First-principles data

1. bare NiSi (010) substrate (Pnma axes, b < a, c), surface Ni atom (bonded to 4 Si, and to O of the adsorbate; level with the adsorbate-free surface's top heavy atom) beside reacted O3 (split into O (on Si) and 2 × O (on Ni and Si)), coverage 0.89 per nm²: RPBE ΔSCF on r2SCAN+rVV10 geometries (remark: its lab check passed, but had no case like this; the thin slab distorts; the surface is metastable, as it has a lower form; other products may be lower) Ni 2p3/2 binding energy shift relative to the substrate peak -1.16 eV